Calculated properties

SOGGA gives substitutional Sc on the Cu site (ScCu) in infinite-layer CaCuO$_2$ (site fraction 1/8) a DOS near E$_F$ (about ±0.4 eV) of 0.155 states/eV per atom.
PET-OMat-S (machine-learned potential) predicts that Pd$_2$Ga$_2$Al in P-3m1, #164 (remark: without LO-TO splitting) has a top zone-centre optical mode of 282 cm-1.
HSEsol predicts that an ultrathin sheet of HfZr$_2$S$_3$Se$_3$ has a computed largest E$_g$ near the Fermi energy of 1.507 eV and a computed HOMO-LUMO energy gap ΔE$_{HL}$ of 1.507 eV.
PBEsol+DMFT predicts that Ti$_5$Ni$_4$P$_4$ in P-1, #2 has a largest screened d-shell local moment in the paramagnetic phase of 0.145 μ_B and a max. instantaneous d moment of 1.628 μ_B.
r2SCAN gives neutral Sn on the In site (SnIn) in BaPt$_2$InSn in P-1, #2 (30-atom host supercell) a DOS near E$_F$ (about ±0.4 eV) of 0.508 states/eV per atom.
r2SCAN gives the (100) surface of PdCo$_2$Ge$_2$ in P4/mbm, #127 (d$_{slab}$ = 10.2 Å) (remark: doubtful) a magnetic moment per atom of 0.27 μB/atom.
r2SCAN predicts that the (110) surface of Mg$_4$Sc$_3$Ag in P4/mmm, #123 (d$_{slab}$ = 9.8 Å) has a workfunction of 3.82 eV.
r2SCAN+rVV10 gives a neutral Ca vacancy (VCa) in CaRuCoSi$_2$ in I-4m2, #119 (25-atom host supercell) a DOS near E$_F$ (about ±0.4 eV) of 0.468 states/eV per atom.
PBEsol predicts that Pb$_2$Sn$_3$HgS$_6$ in P1, #1 has a lattice parameter a of 4.113 Å, a lattice parameter b of 8.315 Å and a lattice parameter c of 9.073 Å.
PBEsol predicts that neutral interstitial Ba (Ba$_\text{i}$) in Ba$_2$Sr$_3$Ca$_4$ in C2/m, #12 (36-atom host supercell) has a DOS near E$_F$ (about ±0.4 eV) of 1.428 states/eV per atom.
r2SCAN gives neutral Ti on the Zr site (TiZr) (site 2 of 2) in Zr$_3$Ti$_2$N$_5$ in I4/mmm, #139 (50-atom host supercell) an average outward movement of the atoms coordinating the defect site of -0.046 Å and a displacement d$_{max}$ of the most displaced host atom of 0.079 Å.
PET-MAD-S 1.6 (machine-learned potential) gives La$_3$Al$_2$Ga$_2$ in Immm, #71 a G$_H$ of 22.94 GPa, an E$_{VRH}$ of 59.52 GPa, a maximum zone-centre phonon frequency ω$_{max}$ of the modelled cell of 264.2 cm-1, a mixing enthalpy with respect to Immm La$_3$Ga$_4$ and Immm La$_3$Al$_4$ of 3.468 meV per atom, a ν$_{VRH}$ of 0.297 and a v$_L$ (polycrystal) of 3.822 km s⁻¹.
HSE06 predicts that the (11-20) surface of Sc$_2$In$_3$N$_5$ in R3m, #160 (d$_{slab}$ = 3.5 Å) has an electron affinity (EA) of 2.73 eV.
HSE06 predicts that YPt$_4$GaAl$_2$ in R-3m, #166 has a DOS near E$_F$ (about ±0.4 eV) of 0.179 states/eV per atom.
HSEsol predicts that Y$_2$SSe$_2$ in Cmcm, #63 has a computed largest E$_g$ near the Fermi energy of 1.237 eV and a computed HOMO-LUMO energy gap ΔE$_{HL}$ of 1.237 eV.
AM05 predicts that neutral interstitial Ca (Ca$_\text{i}$) in Ca$_6$VO$_8$ in I4/mmm, #139 (30-atom host supercell) has a spin polarisation in the vicinity of the Fermi level of 99.40 %, a net spin magnetic moment per cell of 4 μ_B and a max. atomic spin moment m$_s$ of 1.853 μ_B.
PBEsol predicts that substitutional Ga on the Sn site (GaSn) in Ta$_2$SnO$_6$ in C2/c, #15 (site fraction 1/4) has a net spin magnetic moment per cell of 1 μ_B and a max. atomic spin moment m$_s$ of 0.175 μ_B.
SOGGA predicts that the (10-10) surface of TiV$_2$ in P6$_3$/mmc, #194 (d$_{slab}$ = 13.0 Å) has a DOS near E$_F$ (about ±0.2 eV) of 1.739 states/eV per atom.
r2SCAN predicts that O substituting for N (site 2 of 6) in InAlN2 in Cm (1 in 16) has a lattice parameter a of 10.76 Å, a lattice parameter b of 6.636 Å, a lattice parameter c of 7.868 Å, a ⟨d⟩ from the doped site to its 4 NNs of 2.095 Å and a per-atom volume change ΔV/V$_0$ of 0.587 %.
HSE06 predicts that Sn$_2$PO$_4$Cl in Ama2, #40 has a computed largest E$_g$ near the Fermi energy of 3.540 eV and a computed HOMO-LUMO energy gap ΔE$_{HL}$ of 3.540 eV.
HSE06 gives neutral B at an interstitial site (B$_\text{i}$) in HfTa$_5$C$_5$ in C2/m, #12 (33-atom host supercell) a DOS near E$_F$ (about ±0.4 eV) of 0.245 states/eV per atom.
PBEsol predicts that neutral O at an interstitial site (O$_\text{i}$) in Au$_3$Ag$_7$Sn in P3m1, #156 (33-atom host supercell) has a DOS near E$_F$ (about ±0.4 eV) of 0.282 states/eV per atom.
MS0 gives Tl$_5$AgO$_2$S in P4/mmm, #123 a DOS near E$_F$ (about ±0.4 eV) of 0.138 states/eV per atom.
HSE06 predicts that the (110) surface of Ta4CoAl in P4/mcc (8.8 Å film) has a DOS near E$_F$ (about ±0.2 eV) of 0.726 states/eV per atom.